Computed values

[PBEsol] α-cristobalite SiO2(101) with 4.9 single silanols per nm², band of the bend of OH bonded to Si (the higher in wavenumber of 2 such; one mode per cell) at the reacting site after the step B-O-H* + HfCl4 → B-O-HfCl3* + HCl (earlier: BCl3 binds at O-H and loses Cl as HCl, then H2O replaces the grafted group's Cl with OH, releasing HCl (twice)), 1.6 nm² cell (remark: not checked against measurements; the product may have lower forms; rough, from few k-points): total in-plane IR intensity per cell (both components added) = 49 km/mol